Calculated properties

According to r2SCAN+rVV10, a free-standing (001) film of 5 cation layers cut from θ (C2/m) Al2O3 (indexed on a 11.8 × 2.9 × 5.6 Å cell, bare) (remark: not checked against measurements) has a magnitude of the vacuum potential step across the slab of 1.77 eV.
At the HSE06-D3//r2SCAN+rVV10 level, SiMe3Cl adsorbed on fluorinated wurtzite ZnO(0001), with 5.6 bridging F per nm² (coverage 0.92 per nm², intact) (remark: not checked against measurements; the slab has an unscreened polarization field; at best metastable, as a reacted form is lower in r2SCAN+rVV10; a bond of the surface opens) shows an adsorption energy E_ads (negative = exothermic) of -1.05 eV.
According to DD-PBE0 on HSE06 geometries, Cr substituting for Sn in tetragonal rutile O2Sn (charge +2, spin 1, about C2v symmetry, nucleus: Sn with 6 O at 2.02 to 2.21 Å, 4.08 Å from the atom with the most spin, mean of 2 alike) (remark: the isotropic part lacks core polarization) has an isotropic ¹¹⁹Sn hyperfine coupling constant A_iso of 58.5 MHz and an axial component b of the tin-119 hyperfine tensor (A∥ = A_iso + 2b) of 2.90 MHz.
At the TASK level, a Si vacancy near the SiO2 interface on both polar faces of 4H-SiC (model 3) (5.8 Å into the 4H-SiC from interface 1, the Si face, (0001), of 4H-SiC against SiO2, at a site bonded to 4 C) (remark: one site in one model; the defect moves or rebonds away from this site; the same calculation in HSE06 missed its lab check) shows a defect effective U parameter centered on charge state -1 of 0.99 eV.
At the HISS level, a complex of B substituting for C and the Si vacancy in 4H-CSi (on the hexagonal site of Si and the quasi-cubic site of C, net spin 2 μB at charge -1 and 1 μB at charge -2) (remark: the same atoms are lower as another defect; such values missed their lab check) shows a lattice relaxation energy in charge state -1, starting from the relaxed structure of charge state -2 of 0.41 eV, a Huang–Rhys factor S for relaxation in charge state -1 from the geometry of charge state -2 of 6.4, an energy of the effective phonon mode at charge -1, 1D configuration coordinate for the -1/-2 transition of 57 meV, a lattice relaxation energy in charge state -2, starting from the relaxed structure of charge state -1 of 0.44 eV, a Huang–Rhys factor S for relaxation in charge state -2 from the geometry of charge state -1 of 6.4 and an energy of the effective phonon mode at charge -2, 1D configuration coordinate for the -1/-2 transition of 62 meV.
According to HSE06 + one-dimensional multiphonon theory, Cu substituting for Ti in rutile O2Ti [No. 136] (net spin 5 μB at charge +2 and 4 μB at charge +1, in a metastable form at charge +1) (remark: the same atoms are lower as another defect; depends on the cell's size; the host also self-traps holes; from an extrapolated curve; such values missed their lab check badly, and real capture can be far faster) has a direct non-radiative multiphonon capture cross-section for holes at 300 K, defect initially in charge state +1 of 3.8e-16 cm², a direct non-radiative multiphonon capture cross-section for holes at 150 K, defect initially in charge state +1 of 4.7e-17 cm², a direct non-radiative multiphonon capture cross-section for holes at 450 K, defect initially in charge state +1 of 9.8e-16 cm², a C_p (300 K, direct multiphonon capture, defect charge q = +1 before capture) of 2.7e-09 cm³/s and an apparent activation energy E_σ for hole capture at charge +1, from the cross-section near 300 K of 0.07 eV.
According to transition-state theory with Eckart tunneling on r2SCAN-D4//ωB97X-D3(BJ), the gas-phase proton-transfer reaction Ta(CH3)2(OH)Cl2 + H2O → Ta(CH3)(OH)2Cl2 + CH4 (remark: the same calculation in ωB97M-V missed its lab check on rates) has a log10(k_∞/cm³ molecule⁻¹ s⁻¹) at 100 °C of -16.5, a log10(k_∞/cm³ molecule⁻¹ s⁻¹) at 200 °C of -16.0, a log10(k_∞/cm³ molecule⁻¹ s⁻¹) at 300 °C of -15.6 and a log10(k_∞/cm³ molecule⁻¹ s⁻¹) at 400 °C of -15.3.
At the r2SCAN on r2SCAN+rVV10 geometries level, a Cl atom (in AlCl2; bonded to Al, and to Cu of the surface) of the adsorbed product of the step AlCl3 → AlCl2* + Cl* on uncovered (111) face of copper (coverage 1.14 per nm²) (remark: the product may have lower forms) shows a Bader atomic charge q(Cl) in the electronic ground state of -0.76 e, a Bader charge of Cl with the core hole (hole charge included) of -0.08 e and a gain in QTAIM electron population of the adsorbate due to the core hole (exaggerates the charge transfer) of 0.60.
At the ωB97X-D3(BJ) level, the reactant complex of the gas-phase protolysis SiH(N(CH3)2)3 + HCOOH → SiH(N(CH3)2)2(OCHO) + HN(CH3)2 (singlet) shows a H–N separation for the bond created by the reaction of 1.74 Å and a bond order (Mayer) of the H–N bond formed on going from reactants to products of 0.10.
According to RPBE//rev-vdW-DF2, the reaction H2O* + Cl* → HCl* + OH* on Si/Ti-terminated Ti5Si3(0001) (remark: not checked against measurements; the program warned about an electronic state) has a reaction energy for separately adsorbed reactants and products of 0.92 eV.
According to r2SCAN, La on Hf's site next to Y on Zr's site in HfZrO4 [Pc] (polar orthorhombic phase, Hf and Zr in alternate (001) planes, charge 0) (remark: such values missed their lab check) has an initial-state O 1s core-level binding-energy shift relative to the perfect crystal (single atom 3.2 Å from the defect center, lower value of the 2 inequivalent sites at that distance) of -0.25 eV, an O 1s BE shift vs. defect-free bulk in the initial-state approximation (single atom 3.2 Å from the defect centre, higher-valued of 2 environments at this distance) of 0.37 eV, an O 1s XPS binding energy shift from the pristine host (initial-state approximation, one atom 3.3 Å away from the defect center) of 3.10 eV, an O 1s XPS binding energy shift from the pristine host (initial-state approximation, one atom 3.5 Å away from the defect center) of 0.01 eV, an O 1s XPS binding energy shift from the pristine host (initial-state approximation, one atom 3.9 Å away from the defect center) of -0.20 eV and an initial-state O 1s core-level binding-energy shift relative to the perfect crystal (single atom 4.0 Å from the defect center, lower value of the 2 inequivalent sites at that distance) of -0.37 eV.
At the r2SCAN level, the O-S pair (interstitial O and S on Mo's site) in Mo [Im-3m] (108-site supercell) (remark: not checked against measurements; the interaction reaches far, so further shells and periodic images may matter) shows an E_b of the most stable configuration found (E_b > 0 for attraction) of 1.810 eV.
At the transition-state theory with Eckart tunneling on PW6B95-D3(BJ)//ωB97X-D3(BJ) level, the protonolysis channel of the gas-phase SnCl4 + CH3CH(CH3)OH reaction leading to Sn(CH3CH(CH3)O)Cl3 + HCl (remark: the same calculation in ωB97M-V missed its lab check on rates) shows a log10(k_∞/cm³ molecule⁻¹ s⁻¹) at 100 °C of -21.2, a log10(k_∞/cm³ molecule⁻¹ s⁻¹) at 200 °C of -19.9, a log10(k_∞/cm³ molecule⁻¹ s⁻¹) at 300 °C of -19.0 and a log10(k_∞/cm³ molecule⁻¹ s⁻¹) at 400 °C of -18.4.
According to collision-limit rate theory on CCSD(T)//ωB97X-D3(BJ), the gas-phase proton-transfer reaction Hf(NH2)2Cl2 + NH3 → Hf(NH2)3Cl + HCl (remark: the same calculation in ωB97M-V missed its lab check on rates; no saddle was found, and the real rate may be far lower) has a log10 of an upper limit on the rate constant (cm³ molecule⁻¹ s⁻¹) at 100 °C in the high-pressure limit of -22.4, a log10 of an upper limit on the rate constant (cm³ molecule⁻¹ s⁻¹) at 200 °C in the high-pressure limit of -19.6, a log10 of an upper limit on the rate constant (cm³ molecule⁻¹ s⁻¹) at 300 °C in the high-pressure limit of -17.8 and a log10 of an upper limit on the rate constant (cm³ molecule⁻¹ s⁻¹) at 400 °C in the high-pressure limit of -16.4.
According to RPBE, diffusion of Au along the fcc Rh Σ5 (310)[001] symmetric tilt GB (remark: the same calculation in r2SCAN missed its lab check) has an energy of Au in the substitutional position above its ground-state configuration there of 0.00 eV, an energy of the Au_Rh–V_Rh pair relative to the most stable Au state there of 0.96 eV and a relative energy of the Au interstitial or interstitialcy, referenced to the most stable Au state there of 0.94 eV.
According to binary-encounter-Bethe (BEB) theory on G0W0 levels//ωB97X-D3(BJ), gaseous SbOF (name: fluorooxoantimony) (remark: this method missed its lab check) has a maximum total ionisation cross section by electron impact of 6.82 Å².